First-principles data

- Re1 S1 Se1 (R3m, No. 160), 2D sheet, 5 layers: PBE+D3(BJ) cleavage energy E_cl 0.7 J/m²
- 4H-tin disulfide (P6₃mc, No. 186): PBE+D3(BJ) electron effective mass 0.37 m₀
- ZrTi2Si3O12 (P1): GGA-PBE formation energy from the elements -2.9 eV/atom
- Se3 Te1 Ti1 Zr1 (Pm, No. 6), 2D sheet, 2 layers: PBE+D3(BJ) (remark: doubtful) work function 5.0 eV
- Hf2 S5 Se3 Sn2 (Cm, No. 8): LDA (remark: doubtful: it includes the strain energy of another functional's geometry) formation energy from the elements -1.0 eV/atom
- intermetallic AuCuAl₄ (I422, No. 97): GGA-PBEsol cell volume per atom 16 Å³ per atom
- KTaO₃ (potassium tantalate) (P4/mmm, No. 123), neutral vacant tantalum site, under -1% of biaxial strain in the (001) plane, 30-atom cell: HSE03 calculated largest gap near E_F 2.119 eV, calculated gap between the highest occupied and lowest unoccupied levels 0.000 eV, total magnetic moment per cell 5 μB, largest local spin magnetic moment μ_spin 0.724 μB; vs experimental value: KTaO3 (Pm-3m): band gap = 3.5 eV (n-type)
- tantalum niobium tungsten carbide TaNbWC₃ (I4mm, No. 107), (110)-oriented surface, 6.6 Å film: PET-MAD-S 1.6 (machine-learned potential) surface energy per unit area 1.2 J/m²